* gaseous AlH(OSiH3), name: hydrido(siloxo)aluminium: ωB97X-D3(BJ) zero-point energy 0.960 eV, lowest harmonic wavenumber 47 cm-1, highest harmonic wavenumber 2251 cm-1